Simulation summary

Cs<sub>4</sub>MgO<sub>8</sub>PoRb<sub>2</sub>V<sub>2</sub> [P-3m1] | an optimally tuned hybrid (PBE-based) | tuned short-range Fock exchange fraction α 48.8 % | Wannier spread Ω of the orbital used for tuning 4.04 Å²
O<sub>25</sub>Sr<sub>10</sub>V<sub>6</sub> [P-6] | an optimally tuned hybrid (PBE-based) | tuned short-range Fock exchange fraction α 27.3 % | Wannier spread Ω of the orbital used for tuning 1.93 Å²
AcN<sub>3</sub>W [P4<sub>1</sub>] | an optimally tuned hybrid (PBE-based) | tuned short-range Fock exchange fraction α 12.5 % | Wannier spread Ω of the orbital used for tuning 2.31 Å²
CdCu<sub>2</sub>S<sub>4</sub>Si [Pc] | an optimally tuned hybrid (PBE-based) | tuned short-range Fock exchange fraction α 25.3 % | Wannier spread Ω of the orbital used for tuning 4.83 Å²
MgSnN<sub>2</sub> (magnesium tin nitride) [P-4m2] | an optimally tuned hybrid (PBE-based) | tuned short-range Fock exchange fraction α 19.9 % | Wannier spread Ω of the orbital used for tuning 1.41 Å²
Mg<sub>4</sub>O<sub>16</sub>TeW<sub>3</sub> [P2] | an optimally tuned hybrid (PBE-based) | tuned short-range Fock exchange fraction α 29.5 % | Wannier spread Ω of the orbital used for tuning 0.86 Å²
AgSbO<sub>3</sub> (silver antimonate) [Pmma] | an optimally tuned hybrid (PBE-based) | tuned short-range Fock exchange fraction α 40.7 % | Wannier spread Ω of the orbital used for tuning 0.71 Å²
HgS<sub>4</sub>Sc<sub>2</sub> [Fd-3m] | an optimally tuned hybrid (PBE-based) | tuned short-range Fock exchange fraction α 28.5 % | Wannier spread Ω of the orbital used for tuning 6.53 Å²
AgBHg<sub>2</sub>S<sub>4</sub> [Pmn2<sub>1</sub>] | an optimally tuned hybrid (PBE-based) | tuned short-range Fock exchange fraction α 24.1 % | Wannier spread Ω of the orbital used for tuning 2.26 Å²
Bi<sub>3</sub>S<sub>6</sub>Sb [P2<sub>1</sub>/m] | an optimally tuned hybrid (PBE-based) | tuned short-range Fock exchange fraction α 18.9 % | Wannier spread Ω of the orbital used for tuning 3.43 Å²
ZnHfN2 [P3m1] | an optimally tuned hybrid (PBE-based) | tuned short-range Fock exchange fraction α 19.2 % | Wannier spread Ω of the orbital used for tuning 1.79 Å²
BaCaLi<sub>3</sub>N<sub>4</sub>P [P2<sub>1</sub>] | an optimally tuned hybrid (PBE-based) | tuned short-range Fock exchange fraction α 21.8 % | Wannier spread Ω of the orbital used for tuning 3.35 Å²
perovskite potassium tantalum oxide | an optimally tuned hybrid (PBE-based) | tuned short-range Fock exchange fraction α 24.2 % | Wannier spread Ω of the orbital used for tuning 1.22 Å²
BiK<sub>2</sub>S<sub>2</sub> [P-1] | an optimally tuned hybrid (PBE-based) | tuned short-range Fock exchange fraction α 30.3 % | Wannier spread Ω of the orbital used for tuning 2.09 Å²
AsO<sub>2</sub>Tl [Pbcm] | an optimally tuned hybrid (PBE-based) | tuned short-range Fock exchange fraction α 20.9 % | Wannier spread Ω of the orbital used for tuning 1.58 Å²
ordered Hg<sub>0.5</sub>Cd<sub>0.25</sub>Zn<sub>0.25</sub>S [P2] | an optimally tuned hybrid (PBE-based) | tuned short-range Fock exchange fraction α 34.0 % | Wannier spread Ω of the orbital used for tuning 2.48 Å²